DFT results

Hf4P2Se3SCl2, two-dimensional (2D) nanosheet by r2SCAN+rVV10 (remark: doubtful: it includes the strain energy of another functional's geometry) => mixing energy relative to isostructural Hf2PS2Cl and Hf2PSe2Cl sheets 2.684 meV per atom